Computed values

[r2SCAN+rVV10] monoclinic BaPb2CdBr8 [P2/m]: average QTAIM atomic volume of Ba = 28.5 Å³, average QTAIM atomic volume of Pb = 25.6 Å³, average QTAIM atomic volume of Cd = 17.3 Å³, average QTAIM atomic volume of Br = 40.2 Å³
[DFT (r2SCAN)] monoclinic Sc4SiPSe2 [P2/m]: average QTAIM atomic volume of Sc = 11.2 Å³, average QTAIM atomic volume of Si = 29.3 Å³, average QTAIM atomic volume of P = 28.1 Å³, average QTAIM atomic volume of Se = 29.4 Å³
[DFT (r2SCAN)] orthorhombic La3Ir2Pt2Ge4 [Immm]: average QTAIM atomic volume of La = 21.0 Å³, average QTAIM atomic volume of Ir = 21.1 Å³, average QTAIM atomic volume of Pt = 26.1 Å³, average QTAIM atomic volume of Ge = 18.0 Å³
[DFT (r2SCAN)] trigonal HfTa3Mn8 [P3m1]: average QTAIM atomic volume of Hf = 14.1 Å³, average QTAIM atomic volume of Ta = 16.9 Å³, average QTAIM atomic volume of Mn = 13.7 Å³